Simulation summary

HSE06 gives CaLaMn2O6 [Pmn21] a theoretical band gap in one spin channel of 4.41 eV.

r2SCAN predicts that TaFeCoAl [F-43m] (remark: metallic, and in good metals electrons carry most of the heat) has a ratio of bulk to shear moduli (K/G) of 1.56, a speed of sound (longitudinal) of 5.93 km s⁻¹, a shear wave velocity of 3.49 km s⁻¹, a Debye velocity of 3.87 km s⁻¹, a T<sub>Debye</sub> of 489 K and a minimal lattice thermal conductivity (k<sub>min</sub>) of 1.3 W/(m K).

r2SCAN gives Nb<sub>2</sub>V<sub>3</sub>Ni [R-3m, rhombohedral] a Nb-4d N(E<sub>F</sub>) per eV per Nb atom of 1.02, a V-3d N(E<sub>F</sub>) per eV per V atom of 1.05 and a Ni-3d N(E<sub>F</sub>) per eV per Ni atom of 0.89.

r2SCAN gives CoRuGaGe [F-43m, cubic] a reflectance at a wavelength of 450 nm of 50 %, a reflectance at a wavelength of 550 nm of 50 %, a reflectance at a wavelength of 633 nm of 53 % and a reflectance at a wavelength of 650 nm of 53 %.

r2SCAN predicts that Sc<sub>4</sub>Al<sub>3</sub> [P6/mmm, hexagonal] has a resistivity–mean free path product along the worst axis of 11.8 ×10⁻¹⁶ Ω m² and a degree of spin polarization of the current of -12 %.

r2SCAN predicts that PuLi2N2 [P-3m1, #164] has a minimum lithium–nitrogen bond distance d<sub>min</sub> of 2.07 angstrom and a minimum plutonium–nitrogen bond distance d<sub>min</sub> of 2.37 angstrom.

r2SCAN shifted to the HSE06 gap predicts that RbPrCr<sub>2</sub>O<sub>8</sub> [P-3m1, trigonal] has a refractive index in the long-wavelength limit of 1.86, an electronic contribution to the dielectric constant of 3.47, a n at 589 nm of 1.93, an optical anisotropy Δn in the long-wavelength limit of 0.040, a Δn(589 nm) of 0.036 and an Abbe number V<sub>d</sub> of 17.

r2SCAN+rVV10 gives GaTa<sub>4</sub>Te<sub>4</sub>S<sub>4</sub> [F-43m, cubic] a total m<sub>s</sub> (with SOC) of 0.67 μB per formula unit.

r2SCAN predicts that CoNiZn<sub>4</sub> [Cmmm, orthorhombic] has a density of electronic states at ε<sub>F</sub> of 0.42 per eV per atom.

r2SCAN predicts that Li8Ta2O9 [P-1] has a 45 component of the elastic stiffness tensor in Voigt notation of -2.5 GPa, a 46 component of the elastic stiffness tensor in Voigt notation of 0.5 GPa and a 56 component of the elastic stiffness tensor in Voigt notation of 1.0 GPa.

r2SCAN predicts that Ca<sub>2</sub>Ti<sub>7</sub>O<sub>16</sub> [R-3, rhombohedral] has a bulk modulus of 209 GPa.

r2SCAN predicts that Nb5SiAs2 [I4/mcm] has a shear modulus μ of 103 GPa, an elastic modulus of 264 GPa, a Poisson ratio of 0.28, a theoretical density of 8.20 g/cm^3, a modulus of hydrostatic compression of 197 GPa and a universal anisotropy index A^U of 0.08.

r2SCAN+rVV10 gives CdBeTe2 [Pna21] an EFG V<sub>zz</sub> (Cd) of 1.44 ×10²¹ V/m², a η of the EFG at Cd of 0.50, an EFG V<sub>zz</sub> (Be) of 0.025 ×10²¹ V/m², a η of the EFG at Be of 0.18, a magnitude of C<sub>Q</sub>(Be) of 0.033 MHz and a highest ν<sub>NQR</sub>(Be) of 0.016 MHz.

r2SCAN+U gives BaWF<sub>7</sub> [P2<sub>1</sub>/c, monoclinic] an electron density-of-states effective mass of 24 mₑ, an effective DOS N<sub>c</sub> (T = 300 K) of 2.9e+21 cm⁻³, an energy difference from the first conduction band to the next with the same spin of 0.00 eV, an energy distance to the bottom of the conduction band of opposite spin of 0.48 eV, a hole DOS mass m<sub>dh</sub> of 16 mₑ and an effective valence band density of states (300 K) of 1.6e+21 cm⁻³.

r2SCAN predicts that CaCuP<sub>2</sub>O<sub>7</sub> [P2<sub>1</sub>/c, monoclinic] has a net magnetic moment μ of 0.00 μB/atom.

r2SCAN gives Hf<sub>6</sub>PtTe<sub>2</sub> [P-62m, hexagonal] (remark: metallic, and in good metals electrons carry most of the heat) a ratio of bulk to shear moduli (K/G) of 2.24, a speed of sound (longitudinal) of 4.04 km s⁻¹, a shear wave velocity of 2.14 km s⁻¹, a Debye velocity of 2.39 km s⁻¹, a T<sub>Debye</sub> of 257 K and a minimal lattice thermal conductivity (k<sub>min</sub>) of 0.61 W/(m K).